pristine monoclinic HfO2(001), surface Hf atom (bonded to 5 O, and to O of the adsorbate; 0.9 Å below the adsorbate-free surface's top heavy atom) beside reacted acetic acid (split into C2H3O (on Hf and O) and OH (on Hf)), coverage = 0.95/nm2
functional: HSE06 ΔSCF on r2SCAN+rVV10 geometries
remark: its lab check passed, but had no case like this; the surface is metastable, as it has a lower form; its calibration, in a metal, may not carry over; other products may be lower; less sure for a transition metal in a compound
core-level Hf 4f7/2 binding energy (from the vacuum level of the adsorbate-free surface, calibrated to one measured line): 21.99 eV